Calculated properties

| Formula | Symmetry | System | Theory | Result |
|---|---|---|---|---|
| EuZnSiSe₄ | Ama2 | +1% biaxial strain in the (010) plane, other dimensions held | DFT-LDA | mean nearest-neighbour distance 2.425 Å; min. Si–1NN distance 2.293 Å; longest Si bond length in the first coordination shell 2.314 Å |
| Hf₅Ge₃ | P6₃/mcm | -0.5% biaxial strain in the (10-10) plane | r2SCAN meta-GGA | mean density of states in a window of roughly ±0.4 eV centred on E_F 0.444 states/eV per atom; ΔE vs. the undeformed cell 0.918 meV atom⁻¹; direction-averaged in-plane stress σ_ip (positive for tension) -1.458 GPa |
| Ge2Sc2S5 | - | sheet | DFT (PBEsol) | E_vac − E_VBM 5.93 eV |
| ZrTiSiGe | Pmmm | - | DFT (PBE) | mean density of states in a window of roughly ±0.2 eV centred on E_F 0.540 states/eV per atom; mean magnitude of the group velocity on the Fermi surface 3.698 10⁵ m/s |